Task: estimate the r²SCAN result for zinc-blende MgSe (space group F-43m, no. 216) ((001) biaxial strain, ε$_{∥}$ = +3%, ε$_{⊥}$ = 0) (remark: without LO-TO splitting).
Answer: top zone-centre optical mode 249 cm⁻¹

Task: estimate the SevenNet-0+D3(BJ) (machine-learned potential) result for Cd$_{2}$SeTe (space group I-42d, no. 122) (P = 1.5 GPa) (remark: without LO-TO splitting).
Answer: top zone-centre optical mode 189 cm⁻¹

Q: What does HSE give for Sr2Ru4Si3Ge (space group Amm2) (at 7.5 GPa)?
A: The computed bandgap energy is 0.00 eV.

Task: estimate the r2SCAN+D3(BJ)-ATM result for HfSc$_{3}$Ta$_{4}$Ga$_{4}$ (space group I4mm, no. 107) (-3% [100] uniaxial strain).
Answer: mean atomic volume 18.6 Å³ per atom